Crystal  Symmetry  System  Theory  Remark  Result
CrFe4Ir  F-43m  -  r²SCAN  -  near-Fermi-level density of states (DOS, window half-width ≈ 0.4 eV) 0.828 states/eV per atom; spin polarization near the Fermi level 43.70 %; highest spin moment of any atom 3.143 Bohr magnetons
tetragonal Hf2NbC3  I4/mmm, no. 139  -  HSE06  -  calculated energy band gap 0.00 eV
NiAg2Cu4  R3m  -  EAM (force field)  -  bulk modulus K 117 GPa
hexagonal Au2In3  P63/mmc, no. 194  (0001) surface, 19.9 Å thick film  r2SCAN+D3(BJ)  doubtful: it includes the strain energy of another functional's geometry  surface formation energy 0.90 J/m²
beta-V2O5  -  substitutional selenium impurity at the vanadium site (4-fold site), 1 in every 8 substituted  MGGAC  -  total spin moment per cell 0.991 Bohr magnetons; highest spin moment of any atom 0.229 Bohr magnetons
monoclinic Sc2Zr3C4  C2/m, no. 12  (001) surface, 14.1 Å thick film  vdW-DF2  -  near-Fermi-level density of states (DOS, window half-width ≈ 0.2 eV) 0.477 states/eV per atom
rhombohedral Cs4KCuBi2  R-3m, no. 166  -  PET-OMat-S (machine-learned potential)  -  V/N 47.6 Å³/atom
trigonal Li2RuBr6  P-31m, no. 162  freestanding sheet, 2-layer slab  r2SCAN+D3(BJ)  -  spin polarization near the Fermi level -100 %; highest spin moment of any atom 1.450 Bohr magnetons
monoclinic Ba2CuTeO6  C2/m, no. 12  neutral tellurium vacancy (site 1 of 2), 40-site supercell  N12  doubtful: the moment doesn't fit the electron count, so bands are partly filled on this k-mesh  calculated E_LUMO − E_HOMO 0.000 eV
rhombohedral CaRuGa2  R-3m, no. 166  -  r²SCAN  -  near-Fermi-level density of states (DOS, window half-width ≈ 0.2 eV) 0.408 states/eV per atom; mean carrier speed at the Fermi energy 5.983 10⁵ m/s
hexagonal Mn3Cu4Ge2  P-62m, no. 189  (10-10) surface, 6.0 Å thick film  PBEsol  -  total magnetic moment per atom 1.10 μB per atom
rhombohedral VRuCoSi3  R3m, no. 160  -  r2SCAN+SOC  -  near-Fermi-level density of states (DOS, window half-width ≈ 0.4 eV) 0.545 states/eV per atom
tetragonal Mg3ZrIr4  P4/mmm, no. 123  neutral magnesium vacancy (site 3 of 3), 32-atom cell, μi = μi(pure element)  GAM  doubtful: it includes the strain energy of another functional's geometry  formation enthalpy 3.39 eV
DyS  Fm-3m  (110) surface, 3.9 Å film  PBEsol  not the ground state  avg. NN distance rNN 2.636 Å; slab thickness between the outermost nuclei 2.136 Å; separation of the closest pair of atoms 2.636 Å
trigonal RuNi2Al3  P-3m1, no. 164  neutral nickel vacancy, 36-site supercell  LDA  -  near-Fermi-level density of states (DOS, window half-width ≈ 0.4 eV) 0.470 states/eV per atom
tetragonal Zr2RuPd  P4/mmm, no. 123  -  r²SCAN  -  near-Fermi-level density of states (DOS, window half-width ≈ 0.4 eV) 0.802 states/eV per atom
monoclinic Hf2ZrTiSe8  C2/m, no. 12  -  PET-OMat-S (machine-learned potential)  doubtful: it includes the strain energy of another functional's geometry  formation energy -1.27 eV/atom
Ba3FeO4  R-3c  -  HSE06  -  calculated max. energy gap near EF 3.261 eV; calculated E_LUMO − E_HOMO 3.261 eV; highest spin moment of any atom 3.506 Bohr magnetons
Hf3SSe2Te3  R3  sheet, 1 layer  rev-vdW-DF2  -  near-Fermi-level density of states (DOS, window half-width ≈ 0.2 eV) 0.275 states/eV per atom
orthorhombic BaPdZn2  Cmcm, no. 63  (001) surface, 15.1 Å thick film  r2SCAN+SOC  -  electron work function 3.43 eV
tetragonal MnSi2  I4/mmm, no. 139  (001) surface, 14.6 Å thick film  LDA  -  near-Fermi-level density of states (DOS, window half-width ≈ 0.2 eV) 0.601 states/eV per atom; spin polarization near the Fermi level 20.01 %; highest spin moment of any atom 0.820 Bohr magnetons; magnetocrystalline anisotropy K per atom (K > 0 for an easy axis) 0.007 meV atom⁻¹; areal magnetocrystalline anisotropy energy density of the film (easy axis positive) 0.133 mJ/m²; μ_orb of the most magnetic element 0.002 Bohr magnetons
Rb2NbF6  P-3m1  O substituting for F, 8.33% O  r2SCAN-L  -  near-Fermi-level density of states (DOS, window half-width ≈ 0.4 eV) 0.597 states/eV per atom
cubic TaNbVW  F-43m, no. 216  (110) surface, 4.5 Å thick film  r²SCAN  -  calculated energy band gap 0.00 eV
BeH2  I-42d  (110) surface, 11.1 Å film  mTASK  -  conduction band minimum below the vacuum level 0.56 eV